First-principles data

crystal; case; functional; remark; thermodynamic threshold energy at 0 K [eV]
gas-phase dissociative ionization e⁻ + HfEt(NMe2)2 → HfEt(NMe2)⁺ (rearranged) + NMe2 + 2 e⁻; -; B2GP-PLYP-D3(BJ)//ωB97X-D3(BJ); not checked against measurements; 9.73
gas-phase DEA reaction ScHCl2 + e⁻ → ScCl2⁻ + H; -; r²SCAN-D4//ωB97X-D3(BJ); not checked against measurements; 1.54
gas-phase dissociative electron attachment e⁻ + GeF4(NMe3) → GeF3(NMe3) + F⁻; -; B2GP-PLYP-D3(BJ)//ωB97X-D3(BJ); not checked against measurements; 1.94
gas-phase dissociative ionization e⁻ + Mo(PhEt)(CO)3 → Mo(CO)3⁺ + PhEt + 2 e⁻; PhEt: ethylbenzene; ωB97M-V//ωB97X-D3(BJ); not checked against measurements; 10.51
reaction MoHF2(g) + e⁻ → MoF2⁺(g) + H⁻(g) + e⁻; -; CCSD(T)//ωB97X-D3(BJ); not checked against measurements; 10.80
the gas-phase ion-pair formation e⁻ + AsHF2 → AsHF⁺ + F⁻ + e⁻; -; B2GP-PLYP-D3(BJ)//ωB97X-D3(BJ); not checked against measurements; 10.45
gas-phase ion-pair formation e⁻ + HfCl3(NMe2) → HfCl3⁺ + NMe2⁻ + e⁻; -; ωB97M-V//ωB97X-D3(BJ); not checked against measurements; 11.52
gas-phase dissociative ionization e⁻ + Nb(NtBu)Br3 → Nb(NtBu)Br2 + Br⁺ + 2 e⁻; -; ωB97M-V//ωB97X-D3(BJ); not checked against measurements; 15.47
the gas-phase dissociative electron attachment e⁻ + GeCl3(NEt2) → GeCl3 + NEt2⁻; -; r²SCAN-D4//ωB97X-D3(BJ); not checked against measurements; 2.11
the gas-phase dissociative ionization e⁻ + ZrMe(OMe) → ZrMe⁺ + OCH3 + 2 e⁻; -; PBE0-D3(BJ)//ωB97X-D3(BJ); "not checked against measurements; a ground state's spin is unsure"; 11.02
gas-phase DEA reaction IF5 + e⁻ → IF4⁻ + F; -; r²SCAN-D4//ωB97X-D3(BJ); not checked against measurements; -0.76
gas-phase dissociative electron attachment e⁻ + YH(NHMe)2 → YH(NHMe) + NHMe⁻; -; r²SCAN-D4//ωB97X-D3(BJ); not checked against measurements; 3.47
gas-phase dissociative ionization e⁻ + Ta(CH2Ph)Cl4 → TaCl4 + CH2Ph⁺ + 2 e⁻; -; ωB97M-V//ωB97X-D3(BJ); not checked against measurements; 9.15
gas-phase dissociative electron attachment e⁻ + GeMe3Et → GeMe2Et⁻ + CH3; -; B2GP-PLYP-D3(BJ)//ωB97X-D3(BJ); not checked against measurements; 2.20
the gas-phase dissociative electron attachment e⁻ + ZnClBr → ZnCl⁻ + Br; -; B2GP-PLYP-D3(BJ)//ωB97X-D3(BJ); not checked against measurements; 1.70
gas-phase ion-pair formation e⁻ + Ge(dmamp) → Ge⁻ + dmamp⁺ (rearranged) + e⁻; dmamp: 1-dimethylamino-2-methyl-2-propoxo; PBE0-D3(BJ)//ωB97X-D3(BJ); not checked against measurements; 7.69